* Cd2ZnS2Se (space group Imm2), +1% uniaxial strain along [100]: PET-OMat-S (machine-learned potential) strain energy per atom 0.451 meV per atom, applied uniaxial stress (σ > 0 for tension) 0.562 GPa
* GeSi5C5Sn (space group Pm): PET-MAD-S 1.6 (machine-learned potential) ΔEf 0.22 eV/atom
* HfSn2SiO8 (space group Pmmm), +2% biaxial strain in the (001) plane, other dimensions held: HSE06@PBE theoretical electronic band gap 3.14 eV
* In4Al2N5Sb (space group Cm): DFT-r2SCAN mean N-site bond distance (CN = 4) 2.128 angstrom
* Ga3NPAs (space group Imm2): DFT-PBEsol Debye temperature from elastic wave velocities 410.4 K
* ZrSiC2 (space group P3m1): DFT-PBE (remark: doubtful) orientationally averaged effective hole mass (harmonic average) 0.788 m0
* ordered Sn0.5Si0.25Ge0.25O2 (space group Immm), +2% biaxial strain in the (001) plane: DFT-r2SCAN average electron effective mass 0.20 m0
* Cr2AlBi (space group P21): DFT (LDA) ΔEf 0.52 eV/atom
* Sc2InAl2N5 (space group I4/mmm), -1% uniaxial strain along [001]: DFT-PBEsol unit cell dimension a 3.123 angstrom, lattice parameter c 21.45 angstrom, density 5.218 g cm⁻³, mean distance to the closest neighbouring atom 2.024 angstrom, minimum distance from Al to its nearest neighbors 1.909 angstrom, longest Al bond length in the first coordination shell 2.209 angstrom
* ordered Hf0.4Zr0.2Ti0.4N (space group Imm2), +3% biaxial strain in the (001) plane: DFT-PBE mean density of states in a window of roughly ±0.2 eV centred on EF 0.384 states/eV per atom
* CdCoC2O6 (space group R-3): PBE+U net magnetic moment μ 0.30 Bohr magnetons per atom
* VCo2NiSi2 (vanadium cobalt nickel silicide) (space group P2_1/m), -0.5% uniaxial strain along [001]: PET-OMat-S (machine-learned potential) strain energy per atom 0.212 meV per atom, applied uniaxial stress (σ > 0 for tension) -1.145 GPa
* AlB2As3 (space group P-6m2), at 8 GPa: DFT (LDA) mean density of states in a window of roughly ±0.4 eV centred on EF 0.256 states/eV per atom
* ordered Hf0.25Zr0.75O2 (space group C222): DFT-PBEsol (remark: doubtful) orientationally averaged effective hole mass (harmonic average) 1.138 m0
* B3AlP3Sb (space group Amm2): DFT-PBE compression modulus 97 GPa
* ruthenium monosilicide (RuSi) (space group F-43m): WC ΔEf 0.35 eV/atom; vs experiment: RuSi (phase not stated): formation enthalpy -84.098 kJ/mol, or -0.43581 eV/atom
* GaCoO3 (space group Pm-3m): DFT-PBEsol density 6.064 g cm⁻³, mean distance to the closest neighbouring atom 1.973 angstrom, unit cell dimension a 3.644 angstrom, mean Ga-site bond distance (CN = 12) 2.577 angstrom
* ordered Ge0.25Si0.75O2 (space group C2/m), -1.5% biaxial strain in the (100) plane: rigid-ion Morse (force field) volume per atom 8.5 A^3/atom
* C (space group Fd-3m): HSEsol theoretical electronic band gap 5.25 eV; vs experiment: band gap 5.6 eV (diamond)
* HfPtS2Se2 (space group P2/m): MACE-MPA-0+D3(BJ) (machine-learned potential) (remark: without LO-TO splitting) highest-frequency Γ mode without LO–TO splitting 300 cm⁻¹
* Cs2LiInCl6 (cesium lithium indium chloride) (space group Fm-3m): HSE03 theoretical electronic band gap 3.88 eV
* MgCd2BeTe4 (magnesium cadmium beryllium telluride) (space group Cm): MACE-MPA-0+D3(BJ) (machine-learned potential) ΔEf -0.40 eV/atom
* ordered Sr0.5Ba0.5HfO3 (space group Fm-3m): SCAN (remark: doubtful) orientationally averaged effective hole mass (harmonic average) 1.248 m0
* TiCo2Al intermetallic (space group P4/mmm): DFT-r2SCAN volume per atom 12.4 A^3/atom
* Sn3Ge5C2 (space group Imm2), -3% biaxial strain in the (001) plane: MACE-MPA-0 (machine-learned potential) volume per atom 20.9 A^3/atom
* GaAlPAs (space group R3m): rSCAN theoretical electronic band gap 1.62 eV
* ordered Hf0.25Ti0.75O2 (space group Imm2): GFN1-xTB (tight binding) ΔE relative to the Cmmm configuration -3.240 meV per atom
* Bi3SbTe6 (space group R3m): PBE+D3(BJ) ΔEf -0.20 eV/atom
* WMoS4 (space group P-6m2), +1% uniaxial strain along [0001]: rev-vdW-DF2 volume per atom 18.1 A^3/atom
* Hf2TiVO8 (hafnium titanium vanadium oxide) (space group P2/m), +1.5% shear strain between [001] and [010]: DFT-PBE highest spin moment of any atom 0.998 μ_B, strain energy per atom 0.908 meV per atom, shear stress 1.655 GPa
* Pd3Bi2AlI2 (palladium bismuth aluminum iodide) (space group I-4m2): PBE+D3(BJ) mean density of states in a window of roughly ±0.2 eV centred on EF 0.386 states/eV per atom
* PdNb2S6 (palladium niobium sulfide) (space group C2/m): DFT (LDA) ΔEf -1.10 eV/atom